tetragonal hafnium molybdenum germanide (Hf2MoGe2) (P4/mbm) by r2SCAN => calculated band gap 0.00 eV
Ti3GeN2 (R3m) by r2SCAN => phonon-limited resistivity at 300 K along the best direction 45.25 μΩ cm, ratio of the highest to the lowest resistivity by direction 1.22, phonon-limited resistivity at 77 K by Ziman's formula in r2SCAN 3.76 μΩ cm, rise of the phonon-limited resistivity with temperature at 300 K in r2SCAN 0.44 % per K, Drude lifetime of the electrons at 300 K in r2SCAN 9.2 fs, plasma energy in r2SCAN 3.33 eV
orthorhombic rubidium mercury fluoride (RbHgF3) (Cmce) by r2SCAN => formation energy -2.12 eV per atom
tetragonal magnesium iridium hydride (Mg2IrH3) (I-42m) by PBEsol => density 6.13 g/cm³, states at Fermi level 0.17 per eV per atom
Na2Ga3N3 (P3m1) by r2SCAN => ratio of the second-greatest to the greatest of the three principal plasma energies 1, mean ε2 of the transitions between bands from 800 to 2500 nm 8.7, mean absorption of a small sphere in water from 700 to 1350 nm 27.2 μm² per μm³, mean absorption of a small sphere in water from 400 to 700 nm 23.0 μm² per μm³
orthorhombic CsGaSi2O6 (C2221) by r2SCAN => calculated band gap 5.11 eV
orthorhombic Pa2Ir3Al9 intermetallic (Cmcm) by PBEsol => largest atomic moment 0.66 μB, magnetisation 0.09 T, size of the spin polarisation at Fermi level 78 %, lead of parallel spins over the best other order 12 meV per magnetic atom
Hf3SiN (Cmcm) by PBEsol, quasi-harmonic to first order => mean linear thermal expansion from 300 to 1000 K by PBEsol 7.3 10⁻⁶/K, mean linear thermal expansion at 300 K by PBEsol 6.5 10⁻⁶/K, mean Grüneisen parameter at 300 K by PBEsol 1.53, thermal pressure coefficient at 300 K by PBEsol 3.58 MPa/K
tetragonal TiO(SO4) (titanyl sulfate) (P4/n) by r²SCAN+D4 => density 3.41 g/cm³, energy above competing phases 34 meV/atom [measured: TiO(SO4) (phase not stated): density 2.96 g/cm³]
trigonal Sn2Sb12P7 (P-3), wavelength: 633, thickness: 10 by PBEsol => yellowness b* 2, chroma C* 2, share of sunlight that a flat surface absorbs 21 %, transmittance of daylight through a film 10 nm thick 14 %, width of the hyperbolic range of photon energy 0.00 eV, contrast of the reflectance between polarisations at 633 nm 1 points
cubic ScBe2 intermetallic (Fd-3m) by r2SCAN => formation energy -0.10 eV per atom
NbPO5 (Pc), no spin by r2SCAN => calculated band gap 2.54 eV
Cd2ScTaO6 (P21/c) by r2SCAN => net magnetic moment 0.00 μB per atom
tetragonal ScZr2Sn intermetallic (P4/mmm) by r2SCAN => density 6.46 g/cm³, energy above competing phases 72 meV/atom, cohesive energy 5.06 eV/atom, states at Fermi level 1.25 per eV per atom
tetragonal Ni6GeTe2 (I4mm) by r2SCAN => formation energy -0.17 eV per atom
monoclinic Ca4GeS5 (P21/m) by r²SCAN+rVV10 (remark: or more) => hole mass in the heaviest direction 50 mₑ
rhombohedral ReAsO6 (R-3) by r2SCAN => formation energy -1.35 eV per atom
SrCu2Si (R-3m) by r2SCAN => volume 19.5 Å³ per atom
tetragonal KAgCl2 (potassium dichloroargentate) (P4/mmm) by r²SCAN+rVV10 => density 3.52 g/cm³, energy above competing phases 55 meV/atom, cohesive energy 3.10 eV/atom
orthorhombic Ba2Si (dibarium silicide) (Pnma) by r²SCAN+rVV10, averaged at 300 K => mean hole mass 0.43 mₑ
orthorhombic CaHg5Zn2 intermetallic (Immm) by r2SCAN => share of sunlight that a flat surface absorbs 26 %, plasmonic quality −ε1/ε2 at 532 nm 0.88, reflectance at 532 nm 70 %, transmittance of daylight through a film 10 nm thick 21 %, contrast of the reflectance between polarisations at 532 nm 16 points
orthorhombic Au2SO4 (gold(I) sulfate) (Ccce) by r²SCAN+D4 => density 7.47 g/cm³, energy above competing phases 138 meV/atom
α-gallium germanium telluride by r²SCAN+D4 => density 5.37 g/cm³, energy above competing phases -3 meV/atom [measured: density 5.46 g/cm³ (rhombohedral, calculated from lattice parameters, X-ray)]
La3Th (Pm-3m) by r2SCAN => density 7.69 g/cm³, energy above competing phases 60 meV/atom, cohesive energy 4.38 eV/atom, states at Fermi level 1.89 per eV per atom